DFT results

the gas-phase ion-pair formation e⁻ + InEt2 → InEt⁺ + C2H5⁻ + e⁻ by PBE0-D3(BJ)//ωB97X-D3(BJ) (remark: not checked against measurements) -> thermodynamic threshold energy at 0 K 8.14 eV
the gas-phase dissociative ionization e⁻ + Si(nPr)F2 → Si(nPr)F + F⁺ + 2 e⁻ by PBE0-D3(BJ)//ωB97X-D3(BJ) (remark: not checked against measurements) -> thermodynamic threshold energy at 0 K 22.65 eV